PBEsol predicts that BaTiF6 [R-3m] (+2.4% uniaxial strain along [11-20]) has a volume of 14 Å³ per atom.
r2SCAN+D3(BJ) gives PdNb2S4Se2 [C2/m] (+1% uniaxial strain along [010], other dimensions held) (remark: without LO-TO splitting) a highest zone-center phonon of 378 cm⁻¹.
PBEsol gives SiC [P42/mnm] (+1.6% biaxial strain in the (001) plane, other dimensions held) an energy relative to the unstrained cell of 7.965 meV/atom and a mean in-plane stress, positive in tension of 7.490 GPa.
HSE06 predicts that ScAlN2 [Amm2] has a computed smallest direct gap of 1.779 eV.
PBEsol predicts that BeAg2PbTe4 [I-42m] has a density of states within about 0.2 eV of the Fermi level of 0.474 states/eV per atom.
TPSS predicts that Ni4GaAl3 [P4/mmm] (remark: doubtful: it includes the strain energy of another functional's geometry) has a formation energy of -0.6 eV per atom.
PBEsol gives Pt4Pd [R-3m] an elastic constant C33 of 381.5 GPa, an elastic constant C44 of 52.95 GPa, a Poisson's ratio (Hill average) of 0.384, a longitudinal speed of sound in a polycrystal of 4.290 km/s, a transverse speed of sound in a polycrystal of 1.862 km/s and an elastic Debye temperature of 254.4 K.
r2SCAN predicts that Sr2LuPO6 [Fm-3m] (relaxed from Fm-3m) (remark: without LO-TO splitting) has a highest zone-center phonon of 845 cm⁻¹.